First-principles data

With r2SCAN meta-GGA, we obtain for an O atom (neighbours Ga at 1.78 Å (which has 4 O), Zn at 1.89 Å (4 O), Zn at 1.94 Å (4 O); H at 2.30 Å; 2.3 Å from the defect) at interstitial H (charge -1; as H on metal; nearest metals Zn at 1.6 Å, Zn at 1.8 Å, Zn at 2.6 Å, Ga at 2.9 Å and Ga at 3.4 Å) in amorphous 1:3:6 indium-gallium-zinc oxide (remark: not checked against measurements; a learned potential made the glass; usually not the lowest form at this charge; includes a lasting rearrangement of the glass; without the cell's charged background, about 0.2 eV higher per unit of positive charge; with the core hole its sign may differ) an initial-state O 1s core-level shift (CLS) from the mean O binding energy in the defect-free film of -0.74 eV and an O 1s binding energy shift in the initial-state approximation, relative to the same atom without the defect of -0.78 eV.
With r2SCAN meta-GGA, we obtain for an O atom (neighbours Ga at 1.87 Å (which has 4 O), Ga at 1.96 Å (5 O), Ga at 2.00 Å (4 O), Ga at 2.25 Å (5 O); 2.92 Å from the defect) at an O vacancy (charge +2; the missing O was bonded to 3 Ga; nearest metals Ga at 2.3 Å, Ga at 2.3 Å, Ga at 2.9 Å, Ga at 3.0 Å and Zn at 3.3 Å) in Ga-Zn-O in the amorphous phase (Ga:Zn at. ratio 5:1) (remark: not checked against measurements; a learned potential made the glass; includes a lasting rearrangement of the glass; without the cell's charged background, about 0.2 eV higher per unit of positive charge; with the core hole its sign may differ) an initial-state O 1s core-level shift (CLS) from the mean O binding energy in the defect-free film of 0.94 eV and an O 1s binding energy shift in the initial-state approximation, relative to the same atom without the defect of 0.83 eV.
With r2SCAN meta-GGA, we obtain for an O atom (bonded to 3 Ga; 2.39 Å from the defect) at interstitial H (charge +1; as a hydroxyl; nearest metals Ga at 2.3 Å, Ga at 2.6 Å, Ga at 2.7 Å, Ga at 2.7 Å and Ga at 2.9 Å) in amorphous Ga2O3 (remark: not checked against measurements; a learned potential made the glass; without the cell's charged background, about 0.2 eV higher per unit of positive charge; with the core hole its sign may differ) an initial-state O 1s core-level shift (CLS) from the mean O binding energy in the defect-free film of -0.29 eV and an O 1s binding energy shift in the initial-state approximation, relative to the same atom without the defect of 0.12 eV.
Calculations on an O atom (bonded to 1 In, 1 Ga and 2 Zn; 2.87 Å from the defect) at interstitial H (charge -1; as a hydroxyl; nearest metals Zn at 2.4 Å, Ga at 2.4 Å, In at 2.6 Å, In at 2.8 Å and Zn at 3.0 Å) in amorphous 2:1:3 indium-gallium-zinc oxide with r2SCAN meta-GGA (remark: not checked against measurements; a learned potential made the glass; metals trap two of the electrons, and in HSE06 such forms are almost never as stable as charge +1; without the cell's charged background, about 0.2 eV higher per unit of positive charge; with the core hole its sign may differ) yield an initial-state O 1s core-level shift (CLS) from the mean O binding energy in the defect-free film of 0.34 eV and an O 1s binding energy shift in the initial-state approximation, relative to the same atom without the defect of 0.10 eV.
With r2SCAN meta-GGA, we obtain for an O atom (bonded to 3 In and 1 Zn; 3.86 Å from the defect) at interstitial H (charge +1; as a hydroxyl; nearest metals Zn at 2.3 Å, In at 2.6 Å, In at 2.7 Å, In at 2.7 Å and In at 2.8 Å) in In-Zn-O in the amorphous phase (In:Zn at. ratio 2:1) (remark: not checked against measurements; a learned potential made the glass; the structure isn't a minimum in HSE06; without the cell's charged background, about 0.2 eV higher per unit of positive charge; with the core hole its sign may differ) an initial-state O 1s core-level shift (CLS) from the mean O binding energy in the defect-free film of 0.37 eV and an O 1s binding energy shift in the initial-state approximation, relative to the same atom without the defect of 0.02 eV.
With r2SCAN meta-GGA, we obtain for an O atom (bonded to 2 Ga and 1 Zn; 2.84 Å from the defect) at an O vacancy with two H 3.4 and 5.8 Å away (charge +2; as one H on metal and a hydroxyl; the missing O was bonded to 2 Ga and 1 Zn; the metals nearest to the vacant site are Ga at 1.7 Å, Ga at 2.0 Å, Zn at 2.2 Å, Ga at 3.3 Å and Zn at 3.4 Å) in Ga-Zn-O in the amorphous phase (Ga:Zn at. ratio 2:1) (remark: not checked against measurements; a learned potential made the glass; includes a lasting rearrangement of the glass; without the cell's charged background, about 0.2 eV higher per unit of positive charge; with the core hole its sign may differ) an initial-state O 1s core-level shift (CLS) from the mean O binding energy in the defect-free film of 0.31 eV and an O 1s binding energy shift in the initial-state approximation, relative to the same atom without the defect of 0.10 eV.
Calculations on an O atom (bonded to 3 In; 3.66 Å from the defect) at interstitial H (charge +1; as a hydroxyl; nearest metals In at 2.5 Å, In at 2.6 Å, In at 2.7 Å, In at 2.7 Å and Ga at 3.2 Å) in In-Ga-O in the amorphous phase (In:Ga at. ratio 2:1) with r2SCAN meta-GGA (remark: not checked against measurements; a learned potential made the glass; without the cell's charged background, about 0.2 eV higher per unit of positive charge; with the core hole its sign may differ) yield an initial-state O 1s core-level shift (CLS) from the mean O binding energy in the defect-free film of -0.07 eV and an O 1s binding energy shift in the initial-state approximation, relative to the same atom without the defect of -0.04 eV.
Calculations on an O atom (bonded to 4 Zn; 2.78 Å from the defect) at an O vacancy (charge +2; the missing O was bonded to 2 In and 2 Zn; nearest metals Zn at 2.2 Å, Zn at 2.7 Å, In at 2.8 Å, In at 3.0 Å and Zn at 3.1 Å) in In-Zn-O in the amorphous phase (In:Zn at. ratio 1:2) with r2SCAN meta-GGA (remark: not checked against measurements; a learned potential made the glass; without the cell's charged background, about 0.2 eV higher per unit of positive charge; with the core hole its sign may differ) yield an initial-state O 1s core-level shift (CLS) from the mean O binding energy in the defect-free film of 0.47 eV and an O 1s binding energy shift in the initial-state approximation, relative to the same atom without the defect of 0.22 eV.
With r2SCAN meta-GGA, we obtain for an O atom (bonded to 2 Ga and 1 Zn; 3.09 Å from the defect) at an O vacancy holding one H (charge +1; as H on metal; the missing O was bonded to 1 Ga and 3 Zn; nearest metals Zn at 1.9 Å, Zn at 1.9 Å, Ga at 2.0 Å, Zn at 2.4 Å and Zn at 3.7 Å) in amorphous Ga-Zn oxide (Ga:Zn = 1:1) (remark: not checked against measurements; a learned potential made the glass; without the cell's charged background, about 0.2 eV higher per unit of positive charge; with the core hole its sign may differ) an initial-state O 1s core-level shift (CLS) from the mean O binding energy in the defect-free film of 0.20 eV and an O 1s binding energy shift in the initial-state approximation, relative to the same atom without the defect of 0.23 eV.
With r2SCAN meta-GGA, we obtain for an O atom (bonded to 4 In; to 3 In without the defect; 3.82 Å from the defect) at interstitial H (charge -1; as a hydroxyl; nearest metals In at 2.5 Å, In at 2.6 Å, In at 2.8 Å, In at 2.9 Å and In at 3.3 Å) in non-crystalline In2O3 (remark: not checked against measurements; a learned potential made the glass; it may ionize in a larger cell; metals trap two of the electrons, and in HSE06 such forms are almost never as stable as charge +1; without the cell's charged background, about 0.2 eV higher per unit of positive charge; with the core hole its sign may differ) an initial-state O 1s core-level shift (CLS) from the mean O binding energy in the defect-free film of -0.48 eV and an O 1s binding energy shift in the initial-state approximation, relative to the same atom without the defect of -0.25 eV.
With r2SCAN meta-GGA, we obtain for an O atom (bonded to 1 In, 2 Ga and 1 Zn; 3.88 Å from the defect) at an O vacancy with one H 2.4 Å away (charge -1; as H on metal; the missing O was bonded to 3 Ga; the metals nearest to the vacant site are Ga at 1.4 Å, Zn at 2.0 Å, Ga at 2.3 Å, Zn at 3.0 Å and Ga at 3.2 Å) in amorphous 1:2:1 indium-gallium-zinc oxide (remark: not checked against measurements; a learned potential made the glass; metals trap two of the electrons, and in HSE06 such forms are almost never as stable as charge +1; without the cell's charged background, about 0.2 eV higher per unit of positive charge; with the core hole its sign may differ) an initial-state O 1s core-level shift (CLS) from the mean O binding energy in the defect-free film of 0.06 eV and an O 1s binding energy shift in the initial-state approximation, relative to the same atom without the defect of -0.06 eV.
Calculations on an O atom (neighbours Ga at 1.91 Å (which has 5 O), Zn at 1.93 Å (4 O), Zn at 2.05 Å (4 O), Zn at 2.08 Å (4 O); 2.76 Å from the defect) at interstitial H (charge -1; as H on metal; nearest metals Zn at 1.6 Å, Ga at 2.6 Å, Zn at 2.7 Å, Zn at 3.0 Å and Ga at 3.0 Å) in amorphous Ga-Zn oxide (Ga:Zn = 1:5) with r2SCAN meta-GGA (remark: not checked against measurements; a learned potential made the glass; usually not the lowest form at this charge; includes a lasting rearrangement of the glass; without the cell's charged background, about 0.2 eV higher per unit of positive charge; with the core hole its sign may differ) yield an initial-state O 1s core-level shift (CLS) from the mean O binding energy in the defect-free film of 0.17 eV and an O 1s binding energy shift in the initial-state approximation, relative to the same atom without the defect of -0.29 eV.
With r2SCAN meta-GGA, we obtain for an O atom (bonded to 3 Ga; 3.01 Å from the defect) at interstitial H (charge +1; as a hydroxyl; nearest metals Ga at 2.5 Å, Ga at 2.7 Å, Ga at 2.7 Å, In at 2.7 Å and Ga at 3.3 Å) in In-Ga-O in the amorphous phase (In:Ga at. ratio 1:2) (remark: not checked against measurements; a learned potential made the glass; without the cell's charged background, about 0.2 eV higher per unit of positive charge; with the core hole its sign may differ) an initial-state O 1s core-level shift (CLS) from the mean O binding energy in the defect-free film of 0.28 eV and an O 1s binding energy shift in the initial-state approximation, relative to the same atom without the defect of 0.10 eV.
Calculations on an O atom (bonded to 4 Zn; 3.41 Å from the defect) at an O vacancy (charge +2; the missing O was bonded to 1 Ga and 2 Zn; nearest metals Zn at 1.7 Å, Ga at 2.6 Å, Zn at 3.1 Å, Zn at 3.2 Å and Ga at 3.3 Å) in Ga-Zn-O in the amorphous phase (Ga:Zn at. ratio 1:2) with r2SCAN meta-GGA (remark: not checked against measurements; a learned potential made the glass; without the cell's charged background, about 0.2 eV higher per unit of positive charge; with the core hole its sign may differ) yield an initial-state O 1s core-level shift (CLS) from the mean O binding energy in the defect-free film of -0.63 eV and an O 1s binding energy shift in the initial-state approximation, relative to the same atom without the defect of -0.20 eV.
Calculations on an O atom (bonded to 1 In, 1 Ga and 2 Zn; 3.72 Å from the defect) at interstitial H (charge -1; as H on metal; nearest metals Ga at 1.8 Å, In at 1.9 Å, Ga at 2.6 Å, In at 2.8 Å and Zn at 3.5 Å) in amorphous InGaZnO4 generated with a cooling rate of 3 K/ps with r2SCAN meta-GGA (remark: not checked against measurements; a learned potential made the glass; usually not the lowest form at this charge; includes a lasting rearrangement of the glass; without the cell's charged background, about 0.2 eV higher per unit of positive charge; with the core hole its sign may differ) yield an initial-state O 1s core-level shift (CLS) from the mean O binding energy in the defect-free film of -0.20 eV and an O 1s binding energy shift in the initial-state approximation, relative to the same atom without the defect of -0.08 eV.
With r2SCAN meta-GGA, we obtain for an O atom (bonded to 3 In; 2.94 Å from the defect) at an O vacancy holding one H (charge +1; as H on metal; the missing O was bonded to 2 In, 1 Ga and 1 Zn; nearest metals Ga at 1.8 Å, Zn at 2.1 Å, In at 2.2 Å, In at 2.5 Å and In at 3.4 Å) in amorphous 3:2:1 indium-gallium-zinc oxide (remark: not checked against measurements; a learned potential made the glass; without the cell's charged background, about 0.2 eV higher per unit of positive charge; with the core hole its sign may differ) an initial-state O 1s core-level shift (CLS) from the mean O binding energy in the defect-free film of -0.01 eV and an O 1s binding energy shift in the initial-state approximation, relative to the same atom without the defect of 0.11 eV.
Calculations on an O atom (bonded to 3 In and 1 Zn; 3.87 Å from the defect) at interstitial H (charge -1; as a hydroxyl; nearest metals Ga at 2.4 Å, Ga at 2.5 Å, In at 2.6 Å, In at 2.7 Å and Zn at 3.2 Å) in amorphous 3:1:2 indium-gallium-zinc oxide with r2SCAN meta-GGA (remark: not checked against measurements; a learned potential made the glass; it may ionize in a larger cell; metals trap two of the electrons, and in HSE06 such forms are almost never as stable as charge +1; without the cell's charged background, about 0.2 eV higher per unit of positive charge; with the core hole its sign may differ) yield an initial-state O 1s core-level shift (CLS) from the mean O binding energy in the defect-free film of -0.26 eV and an O 1s binding energy shift in the initial-state approximation, relative to the same atom without the defect of -0.10 eV.
With r2SCAN meta-GGA, we obtain for an O atom (bonded to 2 In and 2 Zn; 2.94 Å from the defect) at an O vacancy holding two H (charge +2; as one H on metal and a hydroxyl; the missing O was bonded to 3 In; nearest metals In at 1.9 Å, In at 2.3 Å, In at 2.7 Å, Zn at 3.3 Å and Zn at 3.4 Å) in In-Zn-O in the amorphous phase (In:Zn at. ratio 1:1) (remark: not checked against measurements; a learned potential made the glass; includes a lasting rearrangement of the glass; without the cell's charged background, about 0.2 eV higher per unit of positive charge; with the core hole its sign may differ) an initial-state O 1s core-level shift (CLS) from the mean O binding energy in the defect-free film of 0.08 eV and an O 1s binding energy shift in the initial-state approximation, relative to the same atom without the defect of 0.01 eV.
With r2SCAN meta-GGA, we obtain for an O atom (bonded to 1 Ga and 2 Zn; to 2 Ga and 2 Zn without the defect; 2.89 Å from the defect) at interstitial H (charge -1; as a hydroxyl; nearest metals Ga at 2.2 Å, Ga at 2.7 Å, Ga at 2.7 Å, Ga at 2.8 Å and In at 3.0 Å) in amorphous 1:4:1 indium-gallium-zinc oxide (remark: not checked against measurements; a learned potential made the glass; metals trap two of the electrons, and in HSE06 such forms are almost never as stable as charge +1; includes a lasting rearrangement of the glass; without the cell's charged background, about 0.2 eV higher per unit of positive charge; with the core hole its sign may differ) an initial-state O 1s core-level shift (CLS) from the mean O binding energy in the defect-free film of -0.57 eV and an O 1s binding energy shift in the initial-state approximation, relative to the same atom without the defect of -0.33 eV.
With r2SCAN meta-GGA, we obtain for an O atom (bonded to 3 In; 2.90 Å from the defect) at an O vacancy with one H 2.7 Å away (charge -1; as H on metal; the missing O was bonded to 3 In; the metals nearest to the vacant site are Ga at 1.6 Å, In at 2.1 Å, In at 2.1 Å, In at 2.2 Å and In at 3.9 Å) in amorphous 10:1:1 indium-gallium-zinc oxide (remark: not checked against measurements; a learned potential made the glass; it may ionize in a larger cell; metals trap two of the electrons, and in HSE06 such forms are almost never as stable as charge +1; without the cell's charged background, about 0.2 eV higher per unit of positive charge; with the core hole its sign may differ) an initial-state O 1s core-level shift (CLS) from the mean O binding energy in the defect-free film of -0.01 eV and an O 1s binding energy shift in the initial-state approximation, relative to the same atom without the defect of 0.11 eV.
With r2SCAN meta-GGA, we obtain for an O atom (bonded to 3 Ga; 2.96 Å from the defect) at an O vacancy (charge 0; the missing O was bonded to 3 Ga; nearest metals Ga at 1.4 Å, Ga at 1.6 Å, Ga at 2.8 Å, Ga at 3.2 Å and Ga at 3.4 Å) in In-Ga-O in the amorphous phase (In:Ga at. ratio 1:5) (remark: not checked against measurements; a learned potential made the glass; with the core hole its sign may differ) an initial-state O 1s core-level shift (CLS) from the mean O binding energy in the defect-free film of 0.00 eV and an O 1s binding energy shift in the initial-state approximation, relative to the same atom without the defect of 0.08 eV.
Calculations on an O atom (bonded to 1 In and 2 Ga; 2.49 Å from the defect) at an O vacancy holding one H (charge -1; as H on metal; the missing O was bonded to 2 In and 1 Ga; nearest metals In at 1.6 Å, Ga at 2.4 Å, In at 2.4 Å, Ga at 2.8 Å and Zn at 3.1 Å) in amorphous 2:3:1 indium-gallium-zinc oxide with r2SCAN meta-GGA (remark: not checked against measurements; a learned potential made the glass; metals trap two of the electrons, and in HSE06 such forms are almost never as stable as charge +1; without the cell's charged background, about 0.2 eV higher per unit of positive charge; with the core hole its sign may differ) yield an initial-state O 1s core-level shift (CLS) from the mean O binding energy in the defect-free film of 0.05 eV and an O 1s binding energy shift in the initial-state approximation, relative to the same atom without the defect of -0.45 eV.
With r2SCAN meta-GGA, we obtain for an O atom (bonded to 3 In; 2.53 Å from the defect) at an O vacancy holding two H (charge 0; as two H on metals; the missing O was bonded to 3 Ga; nearest metals Ga at 1.6 Å, Ga at 2.1 Å, Ga at 2.4 Å, In at 3.3 Å and Ga at 3.4 Å) in In-Ga-O in the amorphous phase (In:Ga at. ratio 1:1) (remark: not checked against measurements; a learned potential made the glass; includes a lasting rearrangement of the glass; with the core hole its sign may differ) an initial-state O 1s core-level shift (CLS) from the mean O binding energy in the defect-free film of -0.75 eV and an O 1s binding energy shift in the initial-state approximation, relative to the same atom without the defect of -0.47 eV.